r2SCAN gives Na2ZnF4(011) [Pbam] a surface energy of 0.63 J/m2.